Simulation summary

Hg3AsS4Br (P6_3mc, hexagonal) was studied in r²SCAN, where its largest longitudinal e equals 0.24 C/m², its largest longitudinal d equals 12.8 pC/N, its largest shear d equals 11.4 pC/N, its size of hydrostatic d equals 9.9 pC/N, its largest longitudinal g equals 150 mV m/N and its largest thickness coupling k2 equals 3.0 %.

SrLaON (R3m, rhombohedral) was studied in r²SCAN, where its largest longitudinal e equals 2.38 C/m², its largest longitudinal d equals 26.0 pC/N, its largest shear d equals 51.7 pC/N, its size of hydrostatic d equals 4.1 pC/N, its largest longitudinal g equals 59.4 mV m/N and its largest thickness coupling k2 equals 8.8 %.